DFT results

- Cs2GeI6(1 1 1) slab (space group Fm-3m, #225), film thickness 19.6 Å: DFT-PBE WF 5.42 eV